Task: estimate the r²SCAN result for amorphous TiO2 on 4H-SiC (remark: a learned potential made the glass).
Answer: insulator density 3.38 g/cm³ and insulator's optical permittivity 4.89

Q: What does r²SCAN give for a-Y₀.₆Al₀.₄O₁.₅/4H-SiC (remark: a learned potential made the glass)?
A: The insulator density is 4.29 g/cm³ and the insulator's optical permittivity is 3.35.

Q: What does r²SCAN give for a-Al₂Ti₂O₇/4H-SiC (remark: a learned potential made the glass)?
A: The insulator density is 3.14 g/cm³ and the insulator's optical permittivity is 3.65.

Q: What does r²SCAN give for a-Ga₀.₆Zr₀.₄O₁.₂₄N₀.₃₁/4H-SiC (remark: a learned potential made the glass)?
A: The insulator density is 5.10 g/cm³ and the insulator's optical permittivity is 4.27.

Task: estimate the r²SCAN result for a-Al₀.₇Ti₀.₃ON₀.₄₃/GaN (remark: a learned potential made the glass).
Answer: insulator density 3.21 g/cm³ and insulator's optical permittivity 4.09

Task: estimate the r²SCAN result for a-Al₀.₅Si₀.₅O₀.₃₉N₀.₉₁/4H-SiC (remark: a learned potential made the glass).
Answer: insulator density 2.69 g/cm³ and insulator's optical permittivity 3.42

Task: estimate the r²SCAN result for a-Al₀.₅Ba₀.₅O₀.₇₆N₀.₃₃/GaN (remark: a learned potential made the glass).
Answer: insulator density 4.35 g/cm³ and insulator's optical permittivity 3.62

Task: estimate the r²SCAN result for a-Y₀.₈Hf₀.₂O₀.₉₇N₀.₄₂/4H-SiC (remark: a learned potential made the glass).
Answer: insulator density 5.86 g/cm³ and insulator's optical permittivity 4.65